According to transition-state theory on HSE06-D3(BJ)//r2SCAN+rVV10, the reaction [C6H6N]* + Hf(NO3)4 → NO3* + [C6H6N]Hf(NO3)3 at a full inhibitor layer of aniline (bound by aniline + OH* → C6H6N* + H2O; 4.2 per nm²), less one molecule per cell, on amorphous HfO2 with 6.7 OH per 100 Å² of surface (at a gas pressure of 10 Pa, in a 1.19 nm² simulation cell) (remark: not checked against measurements; from a constrained structure, not a true saddle; in the adsorbed product the ligand only bridges to the surface; one patch of a glass that a learned potential made; with estimated vibrations) has a log10(r_net / s⁻¹) per site at 150 °C, competing reactions neglected of -8.3, a log10(r_net / s⁻¹) per site at 250 °C, competing reactions neglected of -7.4 and a log10(r_net / s⁻¹) per site at 350 °C, competing reactions neglected of -6.8. According to transition-state theory on r2SCAN+rVV10, the reaction Ru(tmm)(CO)3 → Ru(tmm)(CO)2* + CO* (Ru(tmm)(CO)3 = tricarbonyl(trimethylenemethane)ruthenium) at a full inhibitor layer of isopropanol (bound by iPrOH → C3H7O* + ½ H2; 3.4 per nm²), less one molecule per cell, on clean copper (111) surface (at a gas pressure of 10 Pa, in a 1.48 nm² simulation cell) (remark: not checked against measurements; from a constrained structure, not a true saddle; the inhibitors move aside, over an unknown barrier; the product can fall back, so it assumes a further step that takes 1 s; the top may be a constrained point on the way into the layer; with estimated vibrations) has a log10(r_net / s⁻¹) per site at 150 °C, competing reactions neglected of -3.0, a log10(r_net / s⁻¹) per site at 250 °C, competing reactions neglected of -4.6 and a log10(r_net / s⁻¹) per site at 350 °C, competing reactions neglected of -6.0. At the transition-state theory on optB88-vdW//r2SCAN+rVV10 level, the reaction Hf(NMe2)4 → Hf(NMe2)3* + NMe2* (Hf(NMe2)4 = tetrakis(dimethylamido)hafnium) at a full inhibitor layer of butyltrihydroxysilane (bound by Si(nBu)(OH)3 → SiC4H11O3* + ½ H2; 5.4 per nm²), less one molecule per cell, on clean tungsten (110) surface (at a gas pressure of 10 Pa, in a 1.48 nm² simulation cell) (remark: not checked against measurements; from a constrained structure, not a true saddle; the final products' energy is unknown; the inhibitors move aside, over an unknown barrier; the reference layer relaxed to a lower form; with estimated vibrations) shows a log10(r_net / s⁻¹) per site at 150 °C, competing reactions neglected of -65.4, a log10(r_net / s⁻¹) per site at 250 °C, competing reactions neglected of -54.2 and a log10(r_net / s⁻¹) per site at 350 °C, competing reactions neglected of -46.6. At the transition-state theory on rev-vdW-DF2//r2SCAN+rVV10 level, the reaction Hf(NMe2)4 → C8H23HfN4* + H* (by C-H scission; Hf(NMe2)4 = tetrakis(dimethylamido)hafnium) at a full inhibitor layer of octylphosphonic acid (bound by OctPO3H2 → PC8H18O3* + ½ H2; 5.7 per nm²), less one molecule per cell, on clean ruthenium (0001) surface (at a gas pressure of 10 Pa, in a 1.57 nm² simulation cell) (remark: not checked against measurements; from a constrained structure, not a true saddle; the final products' energy is unknown; the reference layer relaxed to a lower form; with estimated vibrations) shows a log10(r_net / s⁻¹) per site at 150 °C, competing reactions neglected of -79.0, a log10(r_net / s⁻¹) per site at 250 °C, competing reactions neglected of -65.2 and a log10(r_net / s⁻¹) per site at 350 °C, competing reactions neglected of -55.8. At the transition-state theory on rev-vdW-DF2//r2SCAN+rVV10 level, the reaction Si-H* + MoO2Cl2 → Si-Cl* + MoHO2Cl on Si(100)-(2×1) with two H per dimer, one on each dimer atom (at a gas pressure of 10 Pa, in a 1.18 nm² simulation cell) (remark: this method missed its lab check on sticking probabilities; a lower, reacted state exists) shows a log10(r_net / s⁻¹) per site at 150 °C, competing reactions neglected of -7.7, a log10(r_net / s⁻¹) per site at 250 °C, competing reactions neglected of -6.4, a log10(r_net / s⁻¹) per site at 350 °C, competing reactions neglected of -5.4 and a log10(r_net / s⁻¹) per site at 450 °C, competing reactions neglected of -4.7. According to transition-state theory on optB88-vdW//r2SCAN+rVV10, the reaction Co(CO)2* + H2 → CoH(CO)2* + H* (with that H on an atom that held the fragment) on CpCo(CO)2-exposed amorphous SiO2 (4.1 OH·nm⁻²) carrying O-Co(CO)2* from reaction with O-H*, with CpH released (at a gas pressure of 10 Pa, in a 1.45 nm² simulation cell) (remark: not checked against measurements; a higher saddle may lie on the way; a lower path may exist; one patch of a glass that a learned potential made; other bonds change too; the precursor's own reaction is doubtful; the product can fall back, so it assumes a further step that takes 1 s; the slab has a lower form; with estimated vibrations) has a log10(r_net / s⁻¹) per site at 150 °C, competing reactions neglected of -13.5, a log10(r_net / s⁻¹) per site at 250 °C, competing reactions neglected of -12.9, a log10(r_net / s⁻¹) per site at 350 °C, competing reactions neglected of -12.4 and a log10(r_net / s⁻¹) per site at 450 °C, competing reactions neglected of -12.1. According to transition-state theory on rev-vdW-DF2//r2SCAN+rVV10, the reaction MoO2Cl2 → MoO2Cl* + Cl* at a full inhibitor layer of methanesulfonic acid (bound by MeSO3H → CH3SO3* + ½ H2; 5.6 per nm²) on bare TiN(100) (1.78 nm² cell, gas at 10 Pa) (remark: not checked against measurements; from a constrained structure, not a true saddle; its electronic state is in doubt; the final products' energy is unknown; with estimated vibrations) has a log10(r_net / s⁻¹) per site at 250 °C, competing reactions neglected of -48.1, a log10(r_net / s⁻¹) per site at 400 °C, competing reactions neglected of -37.8 and a log10(r_net / s⁻¹) per site at 550 °C, competing reactions neglected of -31.3. At the transition-state theory on rev-vdW-DF2//r2SCAN+rVV10 level, the reaction O-H* + SiPh(OMe)3 → O-SiPh(OMe)2* + MeOH (SiPh(OMe)3 = trimethoxy(phenyl)silane) on amorphous Al2O3 with 7.2 OH per 100 Å² of surface (at a gas pressure of 10 Pa, in a 2.22 nm² simulation cell) (remark: this method missed its lab check on sticking probabilities; a higher saddle may lie on the way; an unconfirmed saddle; from a constrained structure, not a true saddle; one patch of a glass that a learned potential made; the saddle may be that of another motion; the slab has a lower form) shows a log10(r_net / s⁻¹) per site at 150 °C, competing reactions neglected of -2.0, a log10(r_net / s⁻¹) per site at 250 °C, competing reactions neglected of -2.5, a log10(r_net / s⁻¹) per site at 350 °C, competing reactions neglected of -2.9 and a log10(r_net / s⁻¹) per site at 450 °C, competing reactions neglected of -3.2. At the transition-state theory on rev-vdW-DF2//r2SCAN+rVV10 level, the reaction [C5H7O2]* + MoF6 → F* + [C5H7O2]MoF5* at a full inhibitor layer of acetylacetone (enol) (bound by Hacac → C5H7O2* + ½ H2; 3.3 per nm²) on clean molybdenum (110) surface (at a gas pressure of 10 Pa, in a 1.54 nm² simulation cell) (remark: not checked against measurements; each molecule is taken to wait as the bound ion; the adsorbed precursor is ionized, so this holds only at about one per cell; the product can fall back, so it assumes a further step that takes 1 s; with estimated vibrations) shows a log10(r_net / s⁻¹) per site at 250 °C, competing reactions neglected of -16.2, a log10(r_net / s⁻¹) per site at 400 °C, competing reactions neglected of -11.7 and a log10(r_net / s⁻¹) per site at 550 °C, competing reactions neglected of -10.0.